B2GP-PLYP-D3(BJ)//ωB97X-D3(BJ) predicts that the gas-phase dissociative electron attachment e⁻ + PdH → Pd + H⁻ (remark: not checked against measurements) has a minimum energy thermochemically required for the reaction at 0 K of 1.64 eV. r2SCAN predicts that the germanium–oxygen complex (Ge_Si–O_i) in Si (defect charge of 0) (remark: such values missed their lab check; one k-point can split like atoms by about 0.3 eV; the frozen core may make Si's shifts 10 to 20% too large) has a Si 2p binding energy shift relative to defect-free bulk in the initial-state approximation (single atom 5.4 Å from the defect centre) of -0.04 eV. RPBE ΔSCF on r2SCAN+rVV10 geometries gives an O atom (bonded to C, and to Ir of the surface) of intact adsorbed CF3COOH on bare Ir(111) (coverage 0.98 per nm²) (remark: not checked against measurements) an O 1s CLS vs. C-bonded O in gas-phase CF3COOH (WF of the adsorbate-free surface added) of -3.61 eV. r2SCAN+rVV10//rev-vdW-DF2 gives the dissociation step Mo(NH)(OH)Cl2(ad) → Mo(OH)Cl2(ad) + NH(ad) on β-Mo2N(001) with mixed Mo/N termination (remark: this method puts whole depositions too far uphill; the program warned about an electronic state) a surface reaction energy ΔE, each adsorbate in its own cell of 0.50 eV.